Computed values

the Y-Pt-In compound Y2Pt2In in #127 was studied in SevenNet-0 (machine-learned potential), where its mean atomic volume equals 22.5 Å^3/atom.
the Mg-Hg-Au compound Mg3HgAu2 in #123 (on the lattice of Mg3IrAu2) was studied in PBEsol, where its mean density of states in a window of roughly ±0.2 eV centred on E_F equals 0.253 states/eV per atom.
Within r2SCAN, the Nb-Cr-Pt compound NbCrPt6 in #187 is found to have a mass density of 17.84 g cm⁻³, a lattice constant c of 4.560 angstrom and a mean distance between the niobium site and the 12 closest atoms of 2.786 angstrom.
Within LDA, yttrium nickel boride (YNi3B2) in #191 is found to have a mean density of states in a window of roughly ±0.2 eV centred on E_F of 0.633 states/eV per atom.
calcium lutetium selenide (CaLu3Se4) in #65 (on the lattice of CaLa3Se4) was studied in SevenNet-0 (machine-learned potential), where its shear modulus (VRH average) equals 10.84 GPa, its Young's modulus (Voigt–Reuss–Hill average) equals 28.64 GPa, its Poisson's ratio ν_H in the Hill approximation equals 0.321, its aggregate compressional wave velocity V_P equals 2.507 km s⁻¹, its transverse wave speed c_T in a polycrystalline solid equals 1.287 km s⁻¹ and its Θ_D (elastic) equals 141.4 K.
the Hf-Fe-Pd compound HfFe4Pd in #216 was studied in PBEsol+DMFT, where its highest long-lived on-site d-electron moment in the paramagnetic (PM) phase equals 1.567 Bohr magnetons, its largest unscreened (instantaneous) d-shell local moment equals 2.265 Bohr magnetons and its quasiparticle mass enhancement 1/Z equals 3.603.
NaHSe in C2/m was studied in rev-vdW-DF2 (remark: doubtful), where its lattice constant c equals 7.250 angstrom.
Within PET-MAD-S 1.6 (machine-learned potential), calcium gold phosphide (CaAu4P2) in #166 is found to have a bulk modulus K of 83 GPa.
Within r2SCAN, Cu2CdSnTe4 in I-42m (+3% uniaxial strain along [100]) is found to have a strain energy of 3.005 meV per atom and a tension-positive uniaxial stress of 1.120 GPa.
the Co-Sn compound CoSn4 in #125 (-0.5% biaxial strain in the (001) plane) was studied in HISS, where its mean atomic volume equals 21.7 Å^3/atom.
lead sulfide (Pb3S4) in #55 was studied in PBEsol, where its mean atomic volume equals 25.3 Å^3/atom.
Within PBEsol, strontium mercury germanide (Sr2HgGe) in #221 is found to have a shear modulus (VRH average) of 19.80 GPa, a Young's modulus (Voigt–Reuss–Hill average) of 50.06 GPa, a Poisson's ratio ν_H in the Hill approximation of 0.264, an aggregate compressional wave velocity V_P of 3.091 km s⁻¹, a transverse wave speed c_T in a polycrystalline solid of 1.750 km s⁻¹ and a Θ_D (elastic) of 189.0 K.